Sn₂Ca₉GeO₃ (P3̄m1) | GGA-PBE | energy relative to the composition-weighted average of Ca₃SnO and Ca₃GeO in their Pm3̄m forms: 2.679 meV/atom